Calculated properties

Calculations on the (201) face of LuScTi₄Ni₈Pd₁₀ (P4/mmm) (non-spin-polarized) with DFT-r2SCAN yield a specific surface energy of 2.14 J/m2.
Calculations on the (001) face of BaIrTe₃ (Pnma) with DFT-r2SCAN yield a specific surface energy of 0.45 J/m2.
With DFT-r2SCAN, we obtain for the (001) surface of LiCu2TaSe4 (P-42m) (remark: may be polar) a specific surface energy of 0.51 J/m2.
Calculations on the (110) face of Os₂As₃Se (C2/m) with r²SCAN+rVV10 yield a specific surface energy of 1.29 J/m2.
Calculations on the (0001) surface of Nb4N5 (P-6m2) with DFT-r2SCAN yield a specific surface energy of 1.01 J/m2.
Calculations on the (010) surface of Zn8Ga3CrO8N4 (P1) with DFT-r2SCAN yield a specific surface energy of 1.20 J/m2.
With r²SCAN+rVV10, we obtain for the (103) face of ordered Pd₂In₀.₅Al₀.₅ (Pmn2₁) a specific surface energy of 1.64 J/m2.
With DFT-r2SCAN, we obtain for the (100) surface of La4ON3 (Pm-3m) a specific surface energy of 0.69 J/m2.
Calculations on the (100) face of Pt₅Ga₃ (Cmmm) with DFT-r2SCAN yield a specific surface energy of 1.37 J/m2.
With DFT-r2SCAN, we obtain for the (321) face of Ta₄WGe₃ (I4/mcm) a specific surface energy of 2.13 J/m2.
With DFT-r2SCAN, we obtain for the (112̄0) face of LiCuAl (P3m1) a specific surface energy of 1.11 J/m2.
With DFT-r2SCAN, we obtain for the (011̄1) face of CaMg₂N₂ (P3̄m1) a specific surface energy of 1.04 J/m2.